Simulation summary

Formula & Space group & Method & Result \\
\hline
SrLaAgZn & P4mm, #99 & r²SCAN & imaginary part of the interband dielectric function at 3 eV 6.5; imaginary part of the interband dielectric function at 5 eV 4.2 \\
Zr$_2$Rh$_2$Ag & P4/mbm, #127 & r²SCAN & imaginary part of the interband dielectric function at 3 eV 16; imaginary part of the interband dielectric function at 5 eV 12 \\
Hf2ZrCo3 & Cmmm & r²SCAN & imaginary part of the interband dielectric function at 0.5 eV 22; imaginary part of the interband dielectric function at 0.75 eV 22; imaginary part of the interband dielectric function at 1 eV 19; imaginary part of the interband dielectric function at 1.25 eV 14; imaginary part of the interband dielectric function at 1.5 eV 11; imaginary part of the interband dielectric function at 2 eV 15 \\
Hf$_3$ZnAl$_2$ & P4/mmm, #123 & r²SCAN & imaginary part of the interband dielectric function at 0.5 eV 57; imaginary part of the interband dielectric function at 0.75 eV 36; imaginary part of the interband dielectric function at 1 eV 33; imaginary part of the interband dielectric function at 1.25 eV 27; imaginary part of the interband dielectric function at 1.5 eV 19; imaginary part of the interband dielectric function at 2 eV 16 \\
LaPd$_8$Al$_4$ & I4/mmm, #139 & r²SCAN & imaginary part of the interband dielectric function at 3 eV 12; imaginary part of the interband dielectric function at 5 eV 5.6 \\
La$_3$Ru$_2$Zn & P4/mmm, #123 & r²SCAN & imaginary part of the interband dielectric function at 3 eV 15; imaginary part of the interband dielectric function at 5 eV 8.6 \\
RbPtSi & Cmce, #64 & r²SCAN & imaginary part of the interband dielectric function at 3 eV 4.0; imaginary part of the interband dielectric function at 5 eV 2.4 \\
SrPdCuSi$_2$ & I$\bar{4}$m2, #119 & r²SCAN & imaginary part of the interband dielectric function at 3 eV 9.7; imaginary part of the interband dielectric function at 5 eV 6.4 \\
Pd$_2$NiSi & Cmcm, #63 & r²SCAN & imaginary part of the interband dielectric function at 3 eV 10; imaginary part of the interband dielectric function at 5 eV 6.6 \\
CuAu$_6$In & P4/mmm, #123 & r²SCAN & imaginary part of the interband dielectric function at 0.5 eV 74; imaginary part of the interband dielectric function at 0.75 eV 24; imaginary part of the interband dielectric function at 1 eV 9.4; imaginary part of the interband dielectric function at 1.25 eV 4.9; imaginary part of the interband dielectric function at 1.5 eV 3.2; imaginary part of the interband dielectric function at 2 eV 3.6 \\
SrMg$_6$Ag$_6$ & Immm, #71 & r²SCAN & imaginary part of the interband dielectric function at 0.5 eV 140; imaginary part of the interband dielectric function at 0.75 eV 69; imaginary part of the interband dielectric function at 1 eV 35; imaginary part of the interband dielectric function at 1.25 eV 18; imaginary part of the interband dielectric function at 1.5 eV 10; imaginary part of the interband dielectric function at 2 eV 5.3 \\
Pd3Ge & Immm & r²SCAN & imaginary part of the interband dielectric function at 3 eV 9.2; imaginary part of the interband dielectric function at 5 eV 6.2 \\
Tm$_3$PbC & Pm$\bar{3}$m, #221 & r²SCAN & imaginary part of the interband dielectric function at 3 eV 11; imaginary part of the interband dielectric function at 5 eV 5.9 \\
Ca2Mg3Au2In & Cm & r²SCAN & imaginary part of the interband dielectric function at 3 eV 8.2; imaginary part of the interband dielectric function at 5 eV 3.2 \\
Ag5Ga4 & I4/mmm & r²SCAN & imaginary part of the interband dielectric function at 0.5 eV 146; imaginary part of the interband dielectric function at 0.75 eV 73; imaginary part of the interband dielectric function at 1 eV 62; imaginary part of the interband dielectric function at 1.25 eV 47; imaginary part of the interband dielectric function at 1.5 eV 30; imaginary part of the interband dielectric function at 2 eV 18 \\
CaAu$_8$Zn$_4$ & I4/mmm, #139 & r²SCAN & imaginary part of the interband dielectric function at 0.5 eV 86; imaginary part of the interband dielectric function at 0.75 eV 66; imaginary part of the interband dielectric function at 1 eV 53; imaginary part of the interband dielectric function at 1.25 eV 36; imaginary part of the interband dielectric function at 1.5 eV 26; imaginary part of the interband dielectric function at 2 eV 14 \\